Calculated properties

HSE06 hybrid DFT predicts that Ti$_{10}$ON (space group P$\bar{1}$, #2) (remark: doubtful: it includes the strain energy of another functional's geometry) has a ΔH$_{mix}$ relative to Ti$_5$O (C2/c) and Ti$_5$N (C2/c) of -3.647 meV/atom.